Computed values

* amorphous Al2O3 with 7.2 OH/nm², reaction O-H* + EtI → O-C2H5* + HI (EtI = iodoethane), simulation cell cross-section 1.11 nm²: r2SCAN+rVV10 (remark: one patch of a glass that a learned potential made; other bonds change too; the slab has a lower form) length of the new C-O bond in the product 1.40 Å
* amorphous SiO2 with 4.1 OH/nm², reaction acetone → C3H6O* (in which the surface's O-Si bond parts), simulation cell cross-section 1.45 nm²: r2SCAN+rVV10 (remark: one patch of a glass that a learned potential made; the slab has a lower form) length of the new C-O bond in the product 1.42 Å, length of the new O-Si bond in the product 1.63 Å
* hydroxylated monoclinic HfO2(-111), with 2.3 terminal OH and 2.3 bridging OH per nm², reaction O-Hf(C5H5)(NMe2)2* + O3 → O-Hf(NMe2)2(C5H5O3)* (oxidant's insertion; following O-H* + HfCp(NMe2)3 → O-Hf(C5H5)(NMe2)2* + HNMe2; the grafted Hf is bonded to two O of the surface), 1.31 nm² cell: r2SCAN+rVV10 length of the new C-O bond in the product (shorter of two) 1.44 Å, length of the new C-O bond in the product (longer of two) 1.44 Å
* OH-terminated a-MoO3 (4.1 OH/nm²) as a model for molybdenum native oxide, reaction hexyne → C6H10* (in which its C bonds to the surface's O; hexyne = 3-hexyne), simulation cell cross-section 1.46 nm²: r2SCAN+rVV10 (remark: one patch of a glass that a learned potential made; the path was followed in a higher electronic state) length of the new C-O bond in the product (shorter of two) 1.35 Å, length of the new C-O bond in the product (longer of two) 1.40 Å
* hydroxylated m-ZrO2(-111) with 4.5 × 10¹⁴ bridging OH/cm², reaction butanal → C4H8O* (in which its C bonds to the surface's O), simulation cell cross-section 1.33 nm²: r2SCAN+rVV10 length of the new C-O bond in the product 1.49 Å